Computed values

crystal	space group	case	method	electron work function [eV]
BaRhSn4	Cmcm	(010) surface	r2SCAN meta-GGA	4.04